DFT results

Q: What does r2SCAN give for Cl_Te (next to 3 In) in tetragonal AgIn5Te8 (P-42m) (sublattice concentration 1/16)?
A: The unit cell dimension a is 6.275 angstrom, the unit-cell parameter c is 12.76 angstrom, the average bond length at the dopant site (3 nearest neighbors) is 2.811 angstrom and the change in average atomic volume is -0.322 %.